Simulation summary

Compound; Space group; Method; Result
Pd3Bi; I4/mmm; PET-OMat-S (machine-learned potential); "elastic constant C44 31.29 GPa; Poisson's ratio (Hill) 0.406; vL (polycrystal) 3.526 km s⁻¹; transverse sound velocity vt of the polycrystalline aggregate 1.403 km s⁻¹; Debye temperature from elastic constants 181.2 K"
AgCuS; Ima2; r2SCAN+D3(BJ); formation energy per atom -0.14 eV/atom